DFT results

## 2H-AlN, Ni_i defect, neutral charge state
GGA-PBEsol results
shortest Ni–N distance around Ni (×3): 1.93 Å
longitudinal force constant ΦL(Ni–N) for the 3 N atoms nearest to Ni: 8.6 eV/Å²
shortest Ni–Al distance around Ni (×3): 2.18 Å
longitudinal force constant ΦL(Ni–Al) for the 3 Al atoms nearest to Ni: 8.5 eV/Å²
distance from Ni to each of its 4th through 6th closest Al neighbors: 2.39 Å
Ni–Al stretching force constant for the 4th to 6th nearest Al atoms: 3.6 eV/Å²

## dehydrated surface of amorphous SiO2 bearing strained, exposed Si centers and 1.4 free OH groups per square nanometer, HfCl4 adsorbed on a full inhibitor layer of aniline (bound by aniline → C6H6N* + H*; 1.4 per nm²), 1.45 nm² supercell
transition-state theory on r²SCAN+rVV10 results
remark: not checked against measurements; one patch of a glass that a learned potential made; the slab has a lower form; with estimated vibrations
Arrhenius parameter Ea of molecular desorption at 250 °C: 1.20 eV
lg(A/s⁻¹) for desorption of the undissociated molecule, T = 250 °C: 18.0
log10 of the rate constant for non-dissociative desorption in s⁻¹ at 150 °C: 3.8
log10 of the rate constant for non-dissociative desorption in s⁻¹ at 250 °C: 6.5
log10 of the rate constant for non-dissociative desorption in s⁻¹ at 350 °C: 8.3

## CH2CHCHC* → CHCHCHC* + H* on the Al-terminated Al3Ti(110) surface
RPBE//rev-vdW-DF2 results
energy barrier for the surface reaction from the adsorbed initial state: 1.32 eV

## bare Rh(111), C atom (bonded to 3 H and O) of intact adsorbed MeOH, coverage 1.01 per nm²
r²SCAN ΔSCF on r²SCAN+rVV10 geometries results
remark: not checked against measurements
core-level C 1s binding-energy shift (relative to C bonded to 3 H and O in gaseous MeOH, after adding the adsorbate-free surface's work function): -1.20 eV
initial-state part of the C 1s shift (relative to C bonded to 3 H and O in gaseous MeOH, after adding the adsorbate-free surface's work function): 1.44 eV
final-state (screening) part of the C 1s shift (relative to C bonded to 3 H and O in gaseous MeOH, after adding the adsorbate-free surface's work function): -2.64 eV

## a free-standing (101) film of 5 cation layers cut from tetragonal (P42/nmc) HfO2, indexed on a 3.6 × 3.6 × 5.2 Å cell, with 2 × (O replaced by 2 F) on each face per 45 Å² cell
r²SCAN+rVV10 results
remark: not checked against measurements; it may have no barrier to the lower form; only metastable
mean bond distance for surface fluorine with 1 nearest-neighbour cation: 1.89 Å
average partial charge (Bader) on surface F attached to 1 cation: -0.66 e
mean cation–F bond length for 2-coordinate F at the surface: 2.16 Å
average Bader charge of 2-fold coordinated surface F: -0.76 e
mean cation–F bond length for 3-coordinate F at the surface: 2.33 Å
average Bader charge of 3-fold coordinated surface F: -0.77 e

## AlCl* + * → Al* + Cl* on Mo(321), with * a surface site
RPBE//rev-vdW-DF2 results
energy barrier for the surface reaction from the adsorbed initial state: 0.07 eV
transition-state energy relative to the gas-phase reactant: -2.93 eV

## a-In-Zn-O (cation ratio In:Zn = 5:1), In atom (neighbours O at 2.08, 2.13, 2.22 and 2.22 Å; H at 1.84 Å; nearest metal Zn at 2.97 Å; 1.84 Å from the defect) at an O vacancy holding one H (charge +1; as H on metal; the missing O was bonded to 4 In; nearest metals In at 2.0 Å, In at 2.2 Å, In at 2.8 Å, In at 3.0 Å and In at 3.6 Å)
r²SCAN results
remark: not checked against measurements; a learned potential made the glass; without the cell's charged background, about 0.2 eV higher per unit of positive charge; with the core hole its sign may differ
initial-state contribution to the In 1s binding energy shift from the average over In atoms in the defect-free film: 0.67 eV
In 1s binding energy shift without final-state effects, relative to the same atom in the absence of the defect: 0.31 eV

## 4H-SiC (P63mc), Co_Si defect, 4H host, defect with net charge +1 on the hexagonal silicon lattice site
HSE06 (partly with r²SCAN force constants) + T-matrix results
remark: not checked against measurements; the defect's scattering is probably a little low; a weak resonance can come from the cell's size; from a small supercell, whose images affect the defect strongly
phonon frequency at the scattering resonance: 6.6 THz

## fcc Co, S_Co defect
RPBE results
remark: this method missed its lab check
V_rel: 1.0 Å^3
slope of the defect formation energy versus biaxial strain in the (111) plane (tensile positive): -18 meV/%
dE_f/dε (uniaxial stress ∥ [100], tensile ε > 0): -3 meV/%

## the gas-phase dissociative electron attachment e⁻ + MnCl2 → MnCl⁻ + Cl
CCSD(T)//ωB97X-D3(BJ) results
remark: not checked against measurements
thermodynamic energy threshold E_thr at 0 K: 3.09 eV

## reaction [Fe(C2H3N3)(H2O)5]²⁺ ⇌ [Fe(C2H2N3)(H2O)5]⁺ + H⁺ in aqueous solution, ligand, in any protonation state: 1,2,4-triazole
ωB97M-V/C-PCM//B3LYP-D4 with no outer waters and a literature proton hydration energy results
remark: the same calculation in ωB97M-V/SMD missed its lab check
pKa value at 25 °C: 5.2

## zinc blende AlN with O on 12.5% of the anion sites and compensating vacancies on 4.17% of the cation sites, fully relaxed Al46N42O6 supercell
r²SCAN+rVV10 results
Q_Bader(Al), mean: 2.50 e
Q_Bader(N), mean: -2.49 e
Q_Bader(O), mean: -1.74 e

## gas-phase dissociation Ir(hfac)(cod) → Ir(hfac) + cod, cod: 1,5-cyclooctadiene, hfac: hexafluoroacetylacetonato
B2GP-PLYP-D3(BJ)//ωB97X-D3(BJ) results
remark: not checked against measurements
bond strength (BDE, 0 K): 5.51 eV

## gaseous LaOF, name: fluorooxolanthanum
binary-encounter-Bethe (BEB) theory on Hartree-Fock orbitals with an ωB97M-V threshold results
remark: not checked against measurements; Hartree-Fock's electronic state may differ from DFT's
maximum total EI cross section: 8.16 Å²
E(σ_max) for electron-impact ionization: 86 eV

## ZnGaInO4 (P2/m), Zn_Ga-Zn_Ga pair, Ga and Zn ordered in rows, charge +1, spin 3/2, about Cs symmetry, nucleus: O with 2 Ga at 1.91 to 2.15 Å and 2 Zn at 1.98 to 2.01 Å, 4.32 Å from the atom with the most spin, mean of 2 alike
DD-PBE0 on HSE06 geometries results
Fermi contact hyperfine coupling a_iso of ¹⁷O: -4.13 MHz
anisotropic ¹⁷O hyperfine coupling constant b (A∥ = a + 2b): -4.42 MHz
∫(ρ↑ − ρ↓) dV over the atom's Voronoi cell: 0.075 electrons

## Al (Fm-3m), Cu-N pair (Cu on Al's site and interstitial N), 108-site supercell, 4.36 Å apart, sharing 1 host neighbour, N beside 4 Al
r²SCAN results
remark: not checked against measurements; may not be converged with the k-mesh
Eb (positive if bound): 0.000 eV

## the aqueous cleavage of the Ge-H bond of GeH(SiH3)2-H (a cluster model of SiGe) by HF2⁻, 3 further explicit waters, etchant at 1 mol/L, direct path with no adduct
r²SCAN-D4/SMD//B3LYP-D4 results
remark: this method missed its lab check; ωB97M-V's barriers for Ge and SiGe are far above those from measured etch rates
Gibbs free energy barrier at 25 °C (largest rise from the reactants or any preceding minimum): 122.7 kJ mol⁻¹
log10 of the reaction rate per bond in 1/s from the Eyring equation at 25 °C with 1 M etchant: -8.7

## interstitial F in amorphous In-Zn-O with an In/Zn atomic ratio of 1/2, site where it relaxes to a fluoride ion in the -1 charge state, d(F–Zn) = 2.02, 2.13, 2.48 Å, EF = EC, μ_F = ½E(F2)
HISS results
remark: a learned potential made the glass; not checked against measurements; one site in one model
E_f (q = -1): -3.61 eV

## the reaction SiCl3* → SiCl2* + Cl* on Cu(111)
optB88-vdW//rev-vdW-DF2 results
remark: not checked against measurements
surface reaction energy ΔE, each adsorbate in its own cell: 0.01 eV

## SiH4 adsorbed on bare GaP(110), coverage 0.80 per nm², intact
r²SCAN+rVV10 results
net charge of the adsorbed species by Bader partitioning: 0.02 e
E_vac(after adsorption) − E_vac(before adsorption): -0.31 eV

## bare ruthenium(10-10), reaction SiMe3(NMe2) → SiMe3* + NMe2* (SiMe3(NMe2) = (dimethylamino)trimethylsilane), 0.92 nm² supercell
r²SCAN+rVV10 results
remark: r2SCAN+rVV10's magnetism here may be an artefact
dTS(Si–N) of the bond cleaved in the reaction: 2.09 Å
TS imaginary frequency (lower bound): 60 cm-1

## Al(CH3)2Cp adsorbed on Al-terminated Al3Ta(110)
optB88-vdW//rev-vdW-DF2 results
remark: the same calculation in rev-vdW-DF2 missed its lab check on binding energies; some starts fell apart, so it may be short-lived
ΔG_ads (harmonic approximation, 200 °C, 10 Pa): 0.04 eV
ΔG_ads (harmonic approximation, 300 °C, 10 Pa): 0.35 eV
ΔG_ads (harmonic approximation, 400 °C, 10 Pa): 0.65 eV

## gaseous NbCl4(SMe)⁺, doublet, cation of: tetrachloro(methanethiolato)niobium
ωB97X-D3(BJ) results
highest chlorine atomic spin population (Hirshfeld): 0.02
Hirshfeld spin population on the methanethiolato ligand: 0.94

## Si(111), with one CH3 on each top Si atom, etch step (*Si)3Si(CH3) + H2O(g) → (*Si)2Si(CH3)(OH) + *SiH (H2O breaking the Si-Si back bond), 1.15 nm² cell
HSE06-D3(BJ)//r²SCAN+rVV10 results
remark: not checked against measurements
E_ads of the reactant (negative if bound): -0.11 eV
reaction energy ΔEr (product relative to isolated reactants): 0.91 eV